{"compound": "amorphous silicon aluminum germanium oxide (Si0.57Al0.23Ge0.2O1.885)", "method": "r2SCAN+rVV10", "remark": "a learned potential made the glass", "density [g/cm³]": 2.641, "Young's modulus [GPa]": 63.7, "mean coordination of the cations": 4.05, "mean bond length [Å]": 1.678, "formation energy [eV/atom]": -2.71}